{"compound": "diamond-cubic germanium", "space_group": "No. 227", "system": "complex formed by a germanium vacancy and indium on a lattice site (VGe–InGe), at the measured lattice, charge -2, spin 1/2, about C2h symmetry, nucleus: Ge with 4 Ge at 2.44 to 2.46 Å, 2.46 Å from the atom with the most spin, mean of 4 alike", "method": "HSE06", "remark": "probably depends on the cell's size; sensitive to the k-mesh; rough, as it's sensitive to the k-mesh; the isotropic part lacks core polarization", "isotropic component of the germanium-73 hyperfine tensor [MHz]": -1.47, "uniaxial part (A∥ − A_iso)/2 of the Ge-73 hyperfine tensor [MHz]": -1.44}
{"compound": "sapphire (alumina)", "system": "complex formed by a substitutional lanthanum impurity at the aluminum site and a substitutional germanium impurity at the aluminum site (LaAl–GeAl), charge +2, spin 1/2, about C1 symmetry, nucleus: Ge with 6 O at 1.87 to 1.94 Å, part of the defect, 5.34 Å from the atom with the most spin", "method": "HSE06", "remark": "the isotropic part lacks core polarization", "isotropic component of the germanium-73 hyperfine tensor [MHz]": 0.17, "uniaxial part (A∥ − A_iso)/2 of the Ge-73 hyperfine tensor [MHz]": -0.02}
{"compound": "zinc blende SiGe", "system": "substitutional iron impurity at the silicon site (FeSi), an ordered alloy, charge -2, spin 2, about Td symmetry, nucleus: Ge with 4 Si at 2.39 to 2.40 Å, 9.92 Å from the atom with the most spin, mean of 12 alike", "method": "HSE06", "remark": "the isotropic part lacks core polarization", "isotropic component of the germanium-73 hyperfine tensor [MHz]": 1.14, "uniaxial part (A∥ − A_iso)/2 of the Ge-73 hyperfine tensor [MHz]": -0.06}
{"compound": "β-Si3N4", "space_group": "P63/m", "system": "B on Si's site next to Ge on Si's site, charge 0, spin 1/2, about Cs symmetry, nucleus: Ge with 4 N at 1.81 to 1.89 Å, part of the defect, 1.89 Å from the atom with the most spin", "method": "r2SCAN on HSE06 geometries", "remark": "the isotropic part lacks core polarization", "isotropic component of the germanium-73 hyperfine tensor [MHz]": 13.4, "uniaxial part (A∥ − A_iso)/2 of the Ge-73 hyperfine tensor [MHz]": 0.59}
{"compound": "monoclinic zirconia", "space_group": "No. 14", "system": "complex formed by a substitutional silicon impurity at the zirconium site and a substitutional germanium impurity at the zirconium site (SiZr–GeZr), charge -1, spin 1/2, about C1 symmetry, nucleus: Ge with 3 O at 1.82 to 1.87 Å, part of the defect and with the most spin", "method": "HSE06", "remark": "this charge is never the stable one; the isotropic part lacks core polarization", "isotropic component of the germanium-73 hyperfine tensor [MHz]": -1005, "uniaxial part (A∥ − A_iso)/2 of the Ge-73 hyperfine tensor [MHz]": -15.6}
{"compound": "hexagonal La2O3", "space_group": "P-3m1", "system": "Ge on La's site next to interstitial H, charge +1, spin 1/2, about Cs symmetry, nucleus: Ge with 4 O at 1.86 to 1.93 Å, part of the defect and with the most spin", "method": "DD-PBE0 on HSE06 geometries", "remark": "this charge is never the stable one; the isotropic part lacks core polarization", "isotropic component of the germanium-73 hyperfine tensor [MHz]": -580, "uniaxial part (A∥ − A_iso)/2 of the Ge-73 hyperfine tensor [MHz]": -12.2}
{"compound": "alpha-quartz germanium dioxide", "space_group": "No. 152", "system": "complex formed by a substitutional silicon impurity at the germanium site and a substitutional aluminum impurity at the germanium site (SiGe–AlGe), charge +1, spin 1, about C1 symmetry, nucleus: Ge with 4 O at 1.71 to 1.86 Å, 1.86 Å from the atom with the most spin", "method": "HSE06", "remark": "the isotropic part lacks core polarization", "isotropic component of the germanium-73 hyperfine tensor [MHz]": 5.86, "uniaxial part (A∥ − A_iso)/2 of the Ge-73 hyperfine tensor [MHz]": 0.18}